Calculated properties

Calculations on La₃RuIn (Ama2) (no spin) with r2SCAN yield a mean atomic volume of 32 Å^3/atom.